First-principles data

## Ag2ZnGeS4 in Pmn21, (110) surface
r2SCAN+rVV10 results
valence band maximum below the vacuum level: 5.7 eV

## Fe$_{3}$Co (100) surface in P4/mmm, tetragonal
RPBE results
adsorption energy of OH calculated with the RPBE functional: -0.60 eV